First-principles data

r²SCAN+rVV10 gives Na2MnTe2 (Ibam) a √⟨u_a²⟩ of Na at 298 K of 0.182 angstrom, an rms vibrational amplitude of Na in the b direction at 298 K of 0.178 angstrom, a square root of the c-axis mean-square displacement (MSD) of Na at 298 K of 0.170 angstrom, a √⟨u_a²⟩ of Mn at 298 K of 0.131 angstrom, an rms vibrational amplitude of Mn in the b direction at 298 K of 0.144 angstrom and a square root of the c-axis mean-square displacement (MSD) of Mn at 298 K of 0.122 angstrom. r²SCAN+U gives InVO(PO4) (P-1) a √⟨u_a²⟩ of P at 298 K of 0.064 angstrom, an rms vibrational amplitude of P in the b direction at 298 K of 0.058 angstrom, a square root of the c-axis mean-square displacement (MSD) of P at 298 K of 0.061 angstrom, a √⟨u_a²⟩ of O at 298 K of 0.080 angstrom, an rms vibrational amplitude of O in the b direction at 298 K of 0.079 angstrom and a square root of the c-axis mean-square displacement (MSD) of O at 298 K of 0.080 angstrom. r2SCAN meta-GGA predicts that chalcopyrite copper gallium diselenide has a square root of the c-axis mean-square displacement (MSD) of Cu at 298 K of 0.125 angstrom, a √⟨u_⊥c²⟩ of Cu at 298 K of 0.125 angstrom, a square root of the c-axis mean-square displacement (MSD) of Ga at 298 K of 0.096 angstrom, a √⟨u_⊥c²⟩ of Ga at 298 K of 0.099 angstrom, a square root of the c-axis mean-square displacement (MSD) of Se at 298 K of 0.095 angstrom and a √⟨u_⊥c²⟩ of Se at 298 K of 0.094 angstrom. r2SCAN meta-GGA predicts that Mg7Si2O8(OH)6 (P6_3) has a square root of the c-axis mean-square displacement (MSD) of Mg at 298 K of 0.075 angstrom, a √⟨u_⊥c²⟩ of Mg at 298 K of 0.074 angstrom, a square root of the c-axis mean-square displacement (MSD) of H at 298 K of 0.148 angstrom, a √⟨u_⊥c²⟩ of H at 298 K of 0.139 angstrom, a square root of the c-axis mean-square displacement (MSD) of Si at 298 K of 0.056 angstrom and a √⟨u_⊥c²⟩ of Si at 298 K of 0.062 angstrom. r2SCAN meta-GGA predicts that Ca5ZnO6 (C2/m) has a √⟨u_a²⟩ of O at 298 K of 0.087 angstrom, an rms vibrational amplitude of O in the b direction at 298 K of 0.090 angstrom and a square root of the c-axis mean-square displacement (MSD) of O at 298 K of 0.088 angstrom. r²SCAN+rVV10 predicts that Pb2CdI6 (P-31m) has a square root of the c-axis mean-square displacement (MSD) of Pb at 298 K of 0.205 angstrom, a √⟨u_⊥c²⟩ of Pb at 298 K of 0.153 angstrom, a square root of the c-axis mean-square displacement (MSD) of Cd at 298 K of 0.201 angstrom, a √⟨u_⊥c²⟩ of Cd at 298 K of 0.171 angstrom, a square root of the c-axis mean-square displacement (MSD) of I at 298 K of 0.168 angstrom and a √⟨u_⊥c²⟩ of I at 298 K of 0.169 angstrom. r²SCAN+rVV10 predicts that Cu(IO3)2·2H2O (P2_1/c) has a √⟨u_a²⟩ of Cu at 298 K of 0.102 angstrom, an rms vibrational amplitude of Cu in the b direction at 298 K of 0.110 angstrom, a square root of the c-axis mean-square displacement (MSD) of Cu at 298 K of 0.106 angstrom, a √⟨u_a²⟩ of H at 298 K of 0.164 angstrom, an rms vibrational amplitude of H in the b direction at 298 K of 0.160 angstrom and a square root of the c-axis mean-square displacement (MSD) of H at 298 K of 0.169 angstrom. r²SCAN+rVV10 predicts that PbSnTe2 (R3m) has a square root of the c-axis mean-square displacement (MSD) of Pb at 298 K of 0.140 angstrom, a √⟨u_⊥c²⟩ of Pb at 298 K of 0.133 angstrom, a square root of the c-axis mean-square displacement (MSD) of Sn at 298 K of 0.132 angstrom, a √⟨u_⊥c²⟩ of Sn at 298 K of 0.134 angstrom, a square root of the c-axis mean-square displacement (MSD) of Te at 298 K of 0.124 angstrom and a √⟨u_⊥c²⟩ of Te at 298 K of 0.126 angstrom. r²SCAN+U predicts that MnAs2O4 (P42/mbc) has a square root of the c-axis mean-square displacement (MSD) of Mn at 298 K of 0.080 angstrom, a √⟨u_⊥c²⟩ of Mn at 298 K of 0.104 angstrom, a square root of the c-axis mean-square displacement (MSD) of As at 298 K of 0.090 angstrom, a √⟨u_⊥c²⟩ of As at 298 K of 0.103 angstrom, a square root of the c-axis mean-square displacement (MSD) of O at 298 K of 0.089 angstrom and a √⟨u_⊥c²⟩ of O at 298 K of 0.126 angstrom. r2SCAN meta-GGA predicts that SrCuO2(O2) (P-1) has a √⟨u_a²⟩ of Sr at 298 K of 0.091 angstrom, an rms vibrational amplitude of Sr in the b direction at 298 K of 0.093 angstrom, a square root of the c-axis mean-square displacement (MSD) of Sr at 298 K of 0.106 angstrom, a √⟨u_a²⟩ of Cu at 298 K of 0.095 angstrom, an rms vibrational amplitude of Cu in the b direction at 298 K of 0.082 angstrom and a square root of the c-axis mean-square displacement (MSD) of Cu at 298 K of 0.097 angstrom. r2SCAN meta-GGA predicts that Cu2ZnSiSe4 (I-42m) has a square root of the c-axis mean-square displacement (MSD) of Cu at 298 K of 0.126 angstrom, a √⟨u_⊥c²⟩ of Cu at 298 K of 0.126 angstrom, a square root of the c-axis mean-square displacement (MSD) of Zn at 298 K of 0.117 angstrom, a √⟨u_⊥c²⟩ of Zn at 298 K of 0.112 angstrom, a square root of the c-axis mean-square displacement (MSD) of Si at 298 K of 0.088 angstrom and a √⟨u_⊥c²⟩ of Si at 298 K of 0.088 angstrom. r2SCAN meta-GGA gives ErCoC2 (Amm2) a √⟨u_a²⟩ of Er at 298 K of 0.062 angstrom, an rms vibrational amplitude of Er in the b direction at 298 K of 0.064 angstrom, a square root of the c-axis mean-square displacement (MSD) of Er at 298 K of 0.064 angstrom, a √⟨u_a²⟩ of Co at 298 K of 0.074 angstrom, an rms vibrational amplitude of Co in the b direction at 298 K of 0.053 angstrom and a square root of the c-axis mean-square displacement (MSD) of Co at 298 K of 0.056 angstrom.